With r²SCAN, we obtain for La4C4S3O [Cm] a static permittivity of 16.6.